## PZT 50/50 (space group R3m), Feᵢ defect
DD-RSH-CAM results
remark: a lower state may be missing; less sure for a partly filled d or f shell; this method missed its lab check
(+5/+3) thermodynamic transition level above the valence band edge: 0.40 eV
(+5/+3) thermodynamic transition level below the conduction band edge: 4.02 eV
(+3/+2) thermodynamic transition level above the valence band edge: 2.36 eV
(+3/+2) thermodynamic transition level below the conduction band edge: 2.05 eV
(+2/0) thermodynamic transition level above the valence band edge: 3.21 eV
(+2/0) thermodynamic transition level below the conduction band edge: 1.21 eV

## IrSi (space group Pnma), Cr migration by the vacancy mechanism, on Ir's site, paired with a vacancy of Ir, axes b < a < c
PBEsol on r²SCAN geometries results
remark: not checked against measurements; activation energies built on it missed their lab check
diffusion barrier along [010]: 3.13 eV
upper-bound activation energy for migration in three dimensions: 3.25 eV
peak energy of the highest impurity–vacancy exchange step, measured from the most strongly bound impurity–vacancy pair: 3.25 eV

## gas-phase protolysis ScCp2Cl + N2H4 → Sc(NH2NH)Cp2 + HCl
PW6B95-D3(BJ)//ωB97X-D3(BJ) results
remark: the same calculation in ωB97M-V missed its lab check on transition metals' reaction enthalpies
Δ_rH(298 K): 84.7 kJ/mol

## a-As₂Se₃, reaction As-As + HF → As-F + H-As of one molecule with one As-As bond, at one 2.57 Å bond picked for a low product, with the attacked As bonded to 2 Se and 1 As, and the leaving As to 2 Se and 1 As at angles of 97° and 98° to the bond, in the product
r²SCAN+rVV10 results
remark: a learned potential made the glass
Bader atomic charge Q of the attacked arsenic centre: 0.94 e
Bader charge on the leaving As atom: 0.68 e
AIM charge on the fluorine atom from the reactant molecule: -0.73 e
net atomic charge of the transferred H from Bader analysis: -0.23 e

## hydroxylated hexagonal La₂O₃(0001) surface with 10.0 OH/nm², band of the bend of OH bonded to two La (mixed with the bend of OH bonded to three La; one mode per cell) at the reacting site after the step O-H* + MoO2Cl2 → O-MoO2Cl* + HCl, 1.2 nm² cell
r²SCAN+rVV10 results
remark: such values missed their lab check in r2SCAN+rVV10; one of several forms of this termination; the product may have lower forms; less sure, as it couples to atoms that were held
harmonic wavenumber: 496 cm-1
ν̃_harm with H replaced by ²H: 360 cm-1

## magnesium oxide (space group Fm3̄m), (F_O–Sc_Mg) defect complex, charge 0, spin 1, about Cs symmetry, nucleus: Sc with 5 O at 2.19 to 2.26 Å and 1 F at 2.34 Å, part of the defect and with the most spin
r²SCAN on HSE06 geometries results
remark: not checked against measurements; the ground state is unsure
⁴⁵Sc quadrupolar coupling constant C_Q: 14.5 MHz

## AlEt3 adsorbed on bare In0.5Ga0.5As(110), coverage 0.69 per nm², intact
r²SCAN+rVV10 results
remark: the alloy is an ordered stand-in
shortest bond length between an Al atom of the adsorbate and an As atom of the surface: 2.52 Å
shortest bond length between an C atom of the adsorbate and an Ga atom of the surface: 2.07 Å
largest change in d(Al–C) from the free to the adsorbed molecule: 0.353 Å

## water attack facilitated by NH₃(aq) on the SiN_x model cluster Si(NHSiH₃)F₂-NHSiH₃ with rupture of the Si–N bond, 3 further explicit waters, etchant at 1 mol/L, associative path
ωB97M-V/C-PCM//B3LYP-D4 results
remark: this method missed its lab check; in ωB97M-V/SMD it lies below a neighboring minimum, so is no barrier from that side
G(TS3, H transfer) − G(isolated reactants) at 25 °C: 14.4 kJ/mol
G(TS4) − G(separated reactants) for Si-N cleavage at 25 °C: 24.2 kJ/mol

## diffusion of the Ti vacancy along the Σ5 (210)[001] symmetric tilt grain boundary in rock-salt TiN
r²SCAN results
remark: not checked against measurements
E_segr vs the same defect in bulk TiN (<0 = bound): -0.28 eV

## subsurface O interstitial in CoSi(100) (Co/Si termination), the most weakly bound atom of an adsorbed layer of 5.1 O atoms/nm² (4 per cell), with the others left on the surface, most stable site 2.15 to 4.3 Å deep
rev-vdW-DF2 results
remark: this method missed its lab check on pure metals
energy relative to adsorbed O: 2.80 eV

## gaseous Mo(NCMe), name: (acetonitrile)molybdenum
CCSD(T)//ωB97X-D3(BJ) results
remark: not checked against measurements; a ground state's spin is unsure; the ion may have a lower form
EA_adiab: 0.72 eV

## SiMe3Cl adsorbed on bare Si(111), with adatoms and rest atoms (2×2), coverage 0.65 per nm², intact
rev-vdW-DF2//r²SCAN+rVV10 results
remark: the same calculation in r2SCAN+rVV10 missed its lab check; at best metastable, as a reacted form is lower in r2SCAN+rVV10
adsorption energy (negative if bound): -0.47 eV